Computed values

[PBE] orthorhombic lutetium manganese chromium carbide Lu2MnCrC4 [Pmmn, No. 59]: magnetization M = 0.00 μ_B/atom
[PBE+U] orthorhombic intermetallic Eu2Rh4Pt3In16 [Cmmm, No. 65]: largest on-site spin moment = 6.730 μ_B